Simulation summary

low-density amorphous InGaZnO4 (5.24 g/cm³), 10 O atoms (those within 4 Å of the defect) at an O vacancy (charge 0; the missing O was bonded to 1 In and 2 Zn; nearest metals Zn at 1.6 Å, In at 1.8 Å, Zn at 2.1 Å, Zn at 3.8 Å and In at 4.0 Å) by r²SCAN (remark: not checked against measurements; a learned potential made the glass) → mean O 1s ΔBE (initial state, same atoms, defective minus defect-free) 0.05 eV